Calculated properties

At the DFT (r2SCAN) level, Ag8In2Sb (C2/m) shows a density of states within about 0.4 eV of the Fermi energy of 0.248 states/eV per atom.
At the DFT-PBEsol level, Co₂C (Pbcn, orthorhombic) (lattice fixed to that of Co₂N) shows a density of states within about 0.4 eV of the Fermi energy of 1.117 states/eV per atom, a shear modulus (VRH average) of 98.92 GPa, a VRH Young's modulus of 267.6 GPa, a Hill-averaged Poisson ratio of 0.353, a polycrystalline longitudinal elastic wave velocity v_l of 7.279 km s⁻¹ and a shear sound speed (polycrystalline) of 3.471 km s⁻¹.
At the hybrid DFT (HSE06) level, BiCu₆SbSe₈ (Amm2, orthorhombic) (+3.6% (001) biaxial strain) (remark: doubtful: the average over energy may be far from the value at the Fermi level itself, and can even change the other way) shows a density of states within about 0.4 eV of the Fermi energy of 0.405 states/eV per atom.
At the DFT-PBEsol level, CrIrLu₂O₈ (Cmmm, orthorhombic) shows a density of states within about 0.4 eV of the Fermi energy of 0.457 states/eV per atom, a near-E_F spin polarization of 21.46 % and a highest spin magnetic moment among all atomic sites of 1.312 μ_B.
At the DFT (LDA) level, WV₂N₃ (P3, trigonal) ((0001) in-plane biaxial strain of +2%, no out-of-plane cell relaxation) shows a density of states within about 0.4 eV of the Fermi energy of 0.669 states/eV per atom.
According to DFT (LDA), As₂TeSeBr₂ (Cm, monoclinic) has a density of states within about 0.4 eV of the Fermi energy of 0.226 states/eV per atom.
According to SCAN+rVV10, Cu₃Fe (Cmcm, orthorhombic) has a density of states within about 0.4 eV of the Fermi energy of 0.598 states/eV per atom and a highest spin magnetic moment among all atomic sites of 3.095 μ_B.
At the SCAN level, Sn₂Rh (Cmce, orthorhombic) ((010) in-plane biaxial strain of +2%, no out-of-plane cell relaxation) shows a density of states within about 0.4 eV of the Fermi energy of 0.359 states/eV per atom.
According to DFT (LDA), Co6Sn5Al (Cmmm) (no spin) has a density of states within about 0.4 eV of the Fermi energy of 0.951 states/eV per atom.
At the DFT (r2SCAN) level, MgAuPd₂ (P4₂/mmc, tetragonal) (uniaxial strain ε = +0.5% along [110]) shows a density of states within about 0.4 eV of the Fermi energy of 0.275 states/eV per atom, a strain energy E_s of 0.120 meV/atom and an axial stress under uniaxial loading (tensile positive) of 0.644 GPa.
According to DFT (LDA), BaIrRhO6 (P312) has a density of states within about 0.4 eV of the Fermi energy of 0.648 states/eV per atom.
At the SOGGA11 level, Hf2MoSiC4 (P3m1) (P3m1 order with 20% unlike pairs) shows a density of states within about 0.4 eV of the Fermi energy of 0.377 states/eV per atom.